Calculated properties

With LAK, we obtain for GeSiW (Amm2) (remark: doubtful: it includes the strain energy of another functional's geometry) an energy of mixing from WSi2 and WGe2 in the Cmcm structure of 33.12 meV/atom.